Simulation summary

* PbCdHg₂Se₄ in I-42m: LDA (remark: doubtful: it includes the strain energy of another functional's geometry) energy relative to the composition-weighted average of PbCd₃Se₄ and PbHg₃Se₄ in their I-42m forms 2.648 meV atom⁻¹
* Rh₅Te₈ in P-3m1, Se_Te center (3-fold site), 1 in 16: PBEsol DOS within ~0.4 eV of E_F 0.533 states/eV per atom